| crystal | space group | system | functional | remark | result |
|---|---|---|---|---|---|
| LiIn5S8 | F-43m | - | hybrid DFT (HSE06) | - | E_f -0.8 eV/atom |
| MoAs14O24 | P1, triclinic | - | DFT (r2SCAN) | - | conduction-band effective mass 29.45 mₑ |
| SrGa2Te4 | Cccm, orthorhombic | - | DFT (r2SCAN) | - | density ρ 5.18 g/cm3; formation energy ΔE_cp relative to the most competing phases -20 meV atom⁻¹; E_coh 3.26 eV/atom |
| La16Ni8O33 | I-4 | - | DFT (r2SCAN) | - | maximum magnetic moment on an individual atom 1.53 μ_B; magnetic polarization J 0.00 T; absolute value of the spin polarization at E_F 3 %; ferromagnetic stabilization energy relative to the lowest competing magnetic order -22 meV per magnetic atom |
| Ba4Bi2O | I4mm, tetragonal | - | r²SCAN+rVV10 | - | BTE-calculated LTC along the a axis at 300 K using r2SCAN 1.61 W/(m K); κ_ph(300 K) parallel to b from the Peierls–Boltzmann equation at the r²SCAN level 1.61 W/(m K); lattice thermal conductivity along the c axis at 300 K (BTE, r2SCAN) 0.79 W/(m K); κ-weighted median phonon MFP (r2SCAN, BTE, 300 K) 15.1 nm; κ_L (avg., isotopically pure, 300 K, r2SCAN-BTE) 1.34 W/(m K); proportion of heat-carrying phonon scattering due to four-phonon interactions in an r2SCAN BTE calculation at 300 K 11.8 % |
| Cu2BeSnSe4 | I-4, tetragonal | - | DD-RSH-CAM with spin-orbit coupling | - | calculated DD-RSH-CAM direct–fundamental gap difference E_g,dir − E_g 0.00 eV |
| CdGaON | Pca21, orthorhombic | - | hybrid DFT (HSE06) | - | atomic volume 13 Å³ per atom |
| CoNbO4 | C2/m | - | DFT (r2SCAN) | - | modulus of rigidity 81 GPa; Young's modulus (Y) 212 GPa |
| Mn3Al2Ge | C2/m, monoclinic | nonmagnetic calculation | DFT (r2SCAN) | - | E_f 0.2 eV/atom |
| LuAM (Lu4Al2O9) | - | - | DFT (r2SCAN) | - | atomic volume 13 Å³ per atom |
| SrPd5 | P6/mmm, hexagonal | - | DFT (r2SCAN) | - | r2SCAN London penetration depth λ_L in the clean limit, including any SOC correction 50 nm; coherence length ξ of the defect-free superconductor from r2SCAN, with any correction for spin-orbit interaction 3804 nm; λ⟨ω²⟩ 62.6 meV²; r2SCAN logarithmically averaged phonon energy ħω_log, with the spin-orbit coupling correction if any 10.5 meV |
| TbZrB4(11-24) slab | P6/mmm, hexagonal | - | DFT (r2SCAN) | - | workfunction 3.4 eV |
| MoSb14O24 | P1, triclinic | - | hybrid DFT (HSE06) | - | atomic volume 20 Å³ per atom |
| zircon-type ScAsO4 | I41/amd, tetragonal | - | DD-r²SCANH with spin-orbit coupling | - | calculated E_gap 7.3 eV |
| Cd5Te4S | R3m | - | hybrid DFT (HSE06) | - | calculated smallest valence-to-conduction band separation at the same k-point 1.13 eV |
| Sn2Te3 | Pnma, orthorhombic | - | HSEsol | - | density ρ 6.55 g/cm3; formation energy ΔE_cp relative to the most competing phases 48 meV atom⁻¹ |
| RbAgHfSe3 | P21/m, monoclinic | - | r²SCAN+rVV10 | - | compression modulus 34 GPa |
| HgFe2O4 | Fd-3m, cubic | - | Boltzmann equation in r²SCAN+U | without scattering by spins | lattice thermal conductivity anisotropy κ_max/κ_min at 300 K (r2SCAN+U, BTE) 1.00; lattice thermal conductivity along the least conductive direction at 300 K (BTE, r2SCAN+U) 3.87 W/(m K); average κ_lat (r2SCAN+U, 300 K) 3.90 W/(m K) |
| BiMgF6 | R-3 | - | DFT (r2SCAN) | - | modulus of rigidity 24 GPa; Young's modulus (Y) 52 GPa |
| Sc5ZrN4 | C2/m, monoclinic | - | DFT (r2SCAN) | - | lowest principal value of ρ_e-ph at 300 K from r2SCAN with any correction for spin-orbit interaction 19.58 uOhm cm |
| Pa2Os(101) slab | I4/mcm, tetragonal | - | r²SCAN+rVV10 | - | workfunction 3.5 eV |
| Bi6TiO8(PO4)2 | C2, monoclinic | - | r²SCAN+rVV10 | - | density ρ 7.98 g/cm3; formation energy ΔE_cp relative to the most competing phases -16 meV atom⁻¹; E_coh 4.90 eV/atom |
| Hf4WN4 | I4/m, tetragonal | - | DFT (r2SCAN) | - | density ρ 14.35 g/cm3; formation energy ΔE_cp relative to the most competing phases 196 meV atom⁻¹; E_coh 7.35 eV/atom; electronic DOS g(E_F) 0.14 per eV per atom |
| Mn3Ta2O8(121) slab | I41/a, tetragonal | - | r²SCAN+U | perhaps lowered by a distortion | surface energy γ 1.0 J/m2 |
| ullmannite-type IrSbSe | P213 | - | DFT (r2SCAN) | - | compression modulus 142 GPa |
| CdAl4As4S | R3m | (11-20) surface | DFT (r2SCAN) | - | surface energy γ 0.8 J/m2 |
| Mg2CdS3 | Cmc21, orthorhombic | temperature: 300, mass of: Cd, mass: 200.6 | Boltzmann equation in r²SCAN+rVV10, with Cd's mass set to 200.6 | - | relative coherence contribution to the lattice thermal conductivity at 300 K (BTE, r2SCAN, one element's mass changed) 1.99 %; four-phonon scattering fraction for heat-carrying modes at 300 K from the Boltzmann transport equation with r2SCAN and an altered atomic mass for one element 15.5 %; phonon mean free path at 50% cumulative lattice thermal conductivity at 300 K (BTE, r2SCAN, one element's mass changed) 255.9 nm; r2SCAN phonon thermal conductivity in the a direction at 300 K from Boltzmann transport theory with one element's mass artificially altered 6.48 W/(m K); κ_l,b (300 K, BTE, r2SCAN, mass substitution on one element) 6.81 W/(m K); κ_L along c at 300 K (r2SCAN BTE, mass of one atomic species changed) 8.11 W/(m K) |
| Li7NbO6 | R3, rhombohedral | - | DFT (r2SCAN) | - | magnetization M 0.0 μB/atom |
| Bi2SiO5 | Cmc21, orthorhombic | gap: HSE06, wavelength: 248, thickness: 500 | r²SCAN with independent particles and HSE06's gap | - | polarization anisotropy of the absorption onset 1.00 eV; α at λ = 248 nm 3.11 per μm; maximum theoretical power conversion efficiency (PCE) of a solar absorber layer 500 nm thick 0.0 %; ε_∞ (IPA) 4.45; Abbe no. 28.6 |
| Ti2Nb5Mo4 | C2/m, monoclinic | - | DFT (r2SCAN) | - | compression modulus 184 GPa |
| BiAlTeO6 | P-31c, trigonal | - | DD-RSH-CAM with spin-orbit coupling | - | calculated E_gap 4.2 eV |
| MoRe3 | Fm-3m, cubic | - | DFT (r2SCAN) | - | v_F (rms) 8.23 10⁵ m/s; Drude plasma frequency for E ∥ a 10.10 eV; ω_p,b 10.10 eV; Drude plasma frequency for E ∥ c 10.10 eV |